Calculated properties

Task: estimate the rev-vdW-DF2 result for a single P adatom on bare TiN(111), ending in Ti (remark: not checked against measurements).
Answer: energy change on adsorbing an isolated atom on the surface (negative if bound) -5.867 eV